| Crystal | Space group | Theory | Remark | Surface energy σ [J/m²] |
|---|---|---|---|---|
| Ti<sub>3</sub>Te<sub>4</sub> (11-20) | P6<sub>3</sub>/m | r²SCAN | - | 0.43 |
| AlZnSbTe (01-18) | P3m1 | r2SCAN+rVV10 | may be polar | 0.62 |
| InRbTe (101) | Pnma | r²SCAN | - | 0.15 |
| Pt<sub>2</sub>CaB (10-10) | P6<sub>2</sub>22 | r²SCAN | - | 1.44 |